{"compound": "gas-phase dissociative electron attachment e⁻ + NEtMe → C2H5⁻ + NMe", "system": "parent molecule: ethylmethylaminyl radical", "method": "B2GP-PLYP-D3(BJ)//ωB97X-D3(BJ)", "remark": "not checked against measurements", "E_th (thermochemical, 0 K) [eV]": 3.35}